First-principles data

ordered Ba₀.₂₅Sr₀.₇₅Al₂ (space group P3m1, no. 156), on the lattice of BaCa3Al8 | SCAN | electronic density of states near the Fermi level (within about 0.4 eV): 0.450 states/eV per atom
CoZn₃N (space group P4/mmm, no. 123) | r2SCAN | electronic density of states near the Fermi level (within about 0.4 eV): 0.333 states/eV per atom | near-EF spin polarization: -22.00 % | ω_max(Γ) of the simulation cell: 730.9 cm-1 | largest on-site spin moment: 0.884 μB